DFT results

Calculations on Li3Nd2(BO3)3 (#14) with r²SCAN yield a mean Bader basin volume (Li) of 3.1 Å³, a mean Bader basin volume (Nd) of 15.8 Å³, a mean Bader basin volume (B) of 1.5 Å³ and a mean Bader basin volume (O) of 14.4 Å³.

Calculations on AgCd3Hf3F20 (#176) with r²SCAN yield a field gradient Vzz (Ag) of 24.8 ×10²¹ V/m², a field gradient's asymmetry (Ag) of 0.00, a field gradient Vzz (Cd) of 5.76 ×10²¹ V/m², a field gradient's asymmetry (Cd) of 0.77, a field gradient Vzz (Hf) of 8.29 ×10²¹ V/m² and a field gradient's asymmetry (Hf) of 0.42.

With r²SCAN, we obtain for TaMoFe4 (#164) an elastic constant (C11) of 355 GPa, an elastic constant (C12) of 127 GPa, an elastic constant (C13) of 117 GPa, an elastic constant (C33) of 352 GPa, an elastic constant (C44) of 90.7 GPa and an elastic constant (C14) of 9.3 GPa.

With r2SCAN+U, we obtain for Tl2NiVF6 (#225) a volume of 14.2 Å³ per atom.